{"compound": "AlPd₇", "space_group": "Fm3̄m", "method": "r²SCAN", "crystal density [g/cm3]": 10.91, "energy above the convex hull of competing phases [meV/atom]": 34, "energy of cohesion [eV per atom]": 4.35, "total DOS at the Fermi energy [per eV per atom]": 1.30}
{"compound": "Li6MgCd3Sb2O12", "space_group": "P2", "method": "r²SCAN", "crystal density [g/cm3]": 5.51, "energy above the convex hull of competing phases [meV/atom]": 32, "energy of cohesion [eV per atom]": 4.12}
{"compound": "Au₆Mo₇Nb₄Si₂₀", "space_group": "I4/mmm", "method": "r²SCAN", "crystal density [g/cm3]": 8.66, "energy above the convex hull of competing phases [meV/atom]": 52, "energy of cohesion [eV per atom]": 5.21, "total DOS at the Fermi energy [per eV per atom]": 0.28}
{"compound": "Sc2V3O6", "space_group": "Pnma", "method": "r²SCAN+U", "crystal density [g/cm3]": 4.61}
{"compound": "Ru₂SnTa", "space_group": "I4/mmm", "method": "r²SCAN", "crystal density [g/cm3]": 13.05, "energy above the convex hull of competing phases [meV/atom]": -7, "energy of cohesion [eV per atom]": 6.30, "total DOS at the Fermi energy [per eV per atom]": 0.34}
{"compound": "Mg₃SSe₂", "space_group": "Cc", "method": "r²SCAN+rVV10", "crystal density [g/cm3]": 2.93, "energy above the convex hull of competing phases [meV/atom]": 39, "energy of cohesion [eV per atom]": 3.83}
{"compound": "zinc dinitrate", "space_group": "I4̄2d", "method": "r²SCAN+U+rVV10", "crystal density [g/cm3]": 2.52}
{"compound": "ordered In₀.₇₅Ga₀.₂₅Sb", "space_group": "P4̄3m", "method": "r²SCAN+rVV10", "crystal density [g/cm3]": 5.66, "energy above the convex hull of competing phases [meV/atom]": 12, "energy of cohesion [eV per atom]": 2.96}